Computed values

When MgV2S6 in C2/m (+3% biaxial strain in the (001) plane) is calculated with DFT (r2SCAN), the lowest zone-center optical phonon frequency (negative if imaginary) is 78.62 cm⁻¹.
We ran Stillinger-Weber (force field) on Hg₃Cd₃S₄Te₂ in P3m1, No. 156 and found that its lowest zone-center optical phonon frequency (negative if imaginary) is 26.00 cm⁻¹.
When wolframite-type GaTaO4 in P2/c (-2.4% biaxial strain in the (001) plane) is calculated with MACE-MPA-0+D3(BJ) (machine-learned potential), the lowest zone-center optical phonon frequency (negative if imaginary) is 112.6 cm⁻¹.
When RhIrPb₂N₂ in Pmmm, No. 47 is calculated with DFT-PBEsol, the lowest zone-center optical phonon frequency (negative if imaginary) is -26.53 cm⁻¹.